| Formula | Symmetry | System | Method | Result |
|---|---|---|---|---|
| V2Mn4AlAs | P4/mmm | double counting: fixed, kelvin: 600 | PBEsol+DMFT at 600 K with a fixed double counting | percentage of magnetic-ion-derived states at the poorer edge of the DMFT gap E$_{g}$, reported as 0 if E$_{g}$ is zero or set by a wide band 0.0 % |
| PdTcCl6 | P-1 | - | r2SCAN+rVV10 | density 3.86 g cm⁻³; cohesive energy E$_{c}$ 3.23 eV/atom |
| Na$_{2}$Be$_{2}$GeSe | Pmma | - | r2SCAN+rVV10 | atomic volume 19.0 Å³ per atom |
| LiBi$_{2}$FeS$_{5}$ | P2/m | - | r²SCAN | magnetic moment per atom 0.00 Bohr magnetons per atom |
| TaS$_{2}$ | P$\bar{3}$m1 | - | GGA-PBE | magnetic moment per atom 0.00 Bohr magnetons per atom |
| Fe$_{4}$Ni$_{5}$Ge$_{3}$ | Imm2 | - | r²SCAN | bulk elastic modulus 188 GPa |
| SrCoPH | P4/nmm | - | r²SCAN | density 4.66 g cm⁻³; E$_{hull}$ (compound itself excluded from the hull) -9 meV/atom; cohesive energy E$_{c}$ 3.86 eV/atom; density of states at the Fermi energy 0.23 per eV per atom |
| Ba$_{2}$BiScO$_{6}$ | C2/m | - | GGA-PBE | magnetic moment per atom 0.00 Bohr magnetons per atom |
| cubic perovskite CsEuF$_{3}$ | - | - | r²SCAN | density 5.20 g cm⁻³; E$_{hull}$ (compound itself excluded from the hull) 19 meV/atom; cohesive energy E$_{c}$ 4.68 eV/atom; density of states at the Fermi energy 0.13 per eV per atom |
| BaFeI4 | P21/m | - | r²SCAN | atomic volume 43.9 Å³ per atom |
| Th$_{2}$Pt$_{2}$Sn | P4/mbm | - | r²SCAN | density 13.41 g cm⁻³; E$_{hull}$ (compound itself excluded from the hull) 10 meV/atom; cohesive energy E$_{c}$ 6.52 eV/atom; density of states at the Fermi energy 0.48 per eV per atom |
| Co$_{2}$BiTe | P$\bar{6}$m2 | - | r²SCAN | atomic volume 19.4 Å³ per atom |
| Cs$_{2}$CoH$_{7}$ | Imm2 | - | r²SCAN | H Bader charge -0.30 e |
| Li2BeO2 | Amm2 | - | HSE | calculated E$_{gap}$ 4.50 eV |
| CsBiHf$_{2}$O$_{6}$ | Pmc2$_{1}$ | - | r²SCAN | density 8.87 g cm⁻³; cohesive energy E$_{c}$ 6.10 eV/atom |
| Ca2CuZn2P3 | P63/mmc | - | HSEsol | enthalpy of formation -0.88 eV/atom |